First-principles data

Task: estimate the PBEsol result for a (100)-oriented surface of GeTaY [P4/nmm, No. 129] (d_slab = 4.0 Å).
Answer: electron work function 3.32 eV

Task: estimate the r2SCAN result for a (110)-oriented surface of N₃O₂Zr₈ [C2/m, No. 12] (d_slab = 5.5 Å).
Answer: average nearest-neighbor distance 2.175 Å, distance between the top and bottom atomic planes of the slab 3.732 Å and shortest interatomic distance 2.133 Å

Q: What does r2SCAN give for neutral V_{Ru} in Ca₃Ge₄Ru₄ [I-43m, No. 217] (44 atoms per supercell)?
A: The average DOS within approximately ±0.4 eV of the Fermi level is 0.471 states/eV per atom.

Q: What does HSE06+D3 give for a two-dimensional crystal of InS₆Sb₃ [Cmc2₁, No. 36] (1-layer)?
A: The theoretical minimum vertical band gap is 2.259 eV.

Task: estimate the r2SCAN result for Au_{Cd} in zinc-blende CdSe (1/16 substitution).
Answer: substitutional energy 2.50 eV

Q: What does r2SCAN+D3(BJ) give for HfS₃Se₃TiZr [R3, No. 146]?
A: The m_h* (harmonic average over directions) is 0.274 mₑ and the ΔE_mix vs. R3 Hf₂ZrS₃Se₃ and R3 Ti₂ZrS₃Se₃ is 6.411 meV/atom.

Q: What does r2SCAN+SOC give for a neutral He interstitial in Sr3YIr8 [Cm] (36-atom cell, from the pure elements) (remark: doubtful: it includes the strain energy of another functional's geometry)?
A: The E_f is 2.69 eV.

Q: What does PBEsol give for IrRhTa [P6₃/mmc, No. 194] (remark: without LO-TO splitting)?
A: The highest optical phonon frequency at Γ is 221 cm-1.

Q: What does HSE06 give for Ga_{Mg} in Au₃La₃Mg₂Sn [Amm2, No. 38] (1/8 substitution)?
A: The average DOS within approximately ±0.4 eV of the Fermi level is 0.497 states/eV per atom.

Task: estimate the LAK result for ordered Ba₂.₅Sr₀.₅TaN₃ [Amm2, No. 38].
Answer: m_h* (harmonic average over directions) 1.880 mₑ

Q: What does PBEsol give for AgAlLiScSe₄ [I-4, No. 82]?
A: The aggregate shear-wave velocity V_S is 1.569 km s⁻¹ and the Θ_D (elastic) is 181.3 K.

Q: What does PET-OMAD-S (machine-learned potential) give for MoNZr [P4/nmm, No. 129]?
A: The bulk modulus B_0 is 246 GPa.

Task: estimate the SevenNet-l3i5 (machine-learned potential) result for Al₄Mg₂O₁₁STi₂ [P1, No. 1] (dopants close together) (remark: doubtful: the cells may differ in a second way, such as a distortion that only some of them made, so their differences needn't come from the stated change).
Answer: pair interaction energy (negative = attractive) -0.419 eV

Task: estimate the DD-RSH-CAM result for neutral V_{N} (site 2 of 3) in Al₂InN₃ [Cc, No. 9] (36 atoms per supercell).
Answer: theoretical largest energy gap near the Fermi level 1.918 eV, theoretical E_gap (HOMO-LUMO) 1.167 eV, total magnetization of the cell 1 Bohr magnetons and largest local spin magnetic moment μ_spin 0.070 Bohr magnetons

Task: estimate the PET-OMat-S (machine-learned potential) result for I_{Te} in CdCu₂Se₂SnTe₂ [Fmm2, No. 42] (1/8 substitution).
Answer: substitutional energy 0.16 eV

Task: estimate the MS1 result for Ge_{Al} (site 4 of 6) in Al₁₂Co₇ [P-1, No. 2] (1/24 substitution) (remark: doubtful: it includes the strain energy of another functional's geometry).
Answer: substitutional energy 0.01 eV

Task: estimate the PBEsol result for CGe₂SiSn [Cm, No. 8].
Answer: volume 19.2 Å³ per atom

Task: estimate the PBEsol result for Co₃GeSi₂ [P-3m1, No. 164].
Answer: volume 10.9 Å³ per atom

Q: What does r2SCAN give for Ti_{Zr} (site 3 of 3) in ordered Hf₀.₅Zr₁.₅CN [Pmm2, No. 25] (1/12 substitution)?
A: The cell length a is 3.267 Å, the unit-cell edge length b is 4.595 Å, the lattice parameter c is 6.548 Å, the doped-site bond distance d_avg, averaged over the 6 nearest neighbours is 2.281 Å and the ΔV_atom/V_atom is -1.219 %.

Q: What does r2SCAN give for neutral Hᵢ in rock-salt SeY [Fm-3m, No. 225] (32-atom supercell, Se-rich conditions)?
A: The E_f is -0.11 eV.

Task: estimate the HSE06 result for InGa2N2As [Imm2].
Answer: volume 15.9 Å³ per atom

Task: estimate the HSE06 result for a neutral La interstitial in La5Zn2Sn [I4/mcm] (32-atom cell, from the pure elements) (remark: doubtful: it includes the strain energy of another functional's geometry).
Answer: E_f 1.24 eV

Task: estimate the r2SCAN result for Ag substituting for Pd in L12 TiPd3 [Pm-3m] (1 in 24) (remark: doubtful).
Answer: average DOS within approximately ±0.4 eV of the Fermi level 1.029 states/eV per atom

Task: estimate the PBEsol result for neutral V_{Sn} (site 4 of 4) in ordered Sn₀.₂₅Ge₀.₆₈₇₅Si₀.₀₆₂₅ [P3m1, No. 156] (48-site supercell, all Δμ = 0 relative to the elemental phases) (remark: doubtful: a label or description may not fit the structure that was computed).
Answer: E_f -0.45 eV

Task: estimate the SevenNet-0+D3(BJ) (machine-learned potential) result for neutral V_{O} (next to 1 Al, 2 Ga and 1 Mg) in ordered MgGa₁.₅Al₀.₅O₄ [C2/m, No. 12] (28-site supercell, all Δμ = 0 relative to the elemental phases).
Answer: E_f 5.60 eV

Q: What does r2SCAN give for Sr_{Ti} in AlB2-type B₂Ti (1/8 substitution)?
A: The substitutional energy is 7.17 eV.

Task: estimate the r2SCAN+D3(BJ) result for neutral Srᵢ in Ag₈MgSr₃ [Cm, No. 8] (36-site supercell, all Δμ = 0 relative to the elemental phases) (remark: doubtful: it includes the strain energy of another functional's geometry).
Answer: E_f 0.76 eV

Q: What does HSE06 give for a thin film exposing the (0001) face of AuPt₂ (~14 Å slab cut parallel to {111} of the cubic parent structure, with Pd occupying the outermost Pt sites)?
A: The electron work function is 5.26 eV.

Task: estimate the MACE-MPA-0 (machine-learned potential) result for Ti_{W} in Al₁₂W [Im-3, No. 204] (1/4 substitution).
Answer: substitutional energy -0.32 eV

Task: estimate the r2SCAN result for Al₃Fe₂Ir [P4/mmm, No. 123].
Answer: formation energy -0.44 eV atom⁻¹

Task: estimate the mBEEF result for a (100)-oriented surface of Cu₂Sc₂Zn [P4/mbm, No. 127] (d_slab = 10.5 Å).
Answer: average DOS within approximately ±0.2 eV of the Fermi level 0.796 states/eV per atom

Task: estimate the r2SCAN result for a (11-20)-oriented surface of OZr₃ [P6₃22, No. 182] (d_slab = 11.2 Å).
Answer: average nearest-neighbor distance 2.243 Å, distance between the top and bottom atomic planes of the slab 9.898 Å and shortest interatomic distance 2.144 Å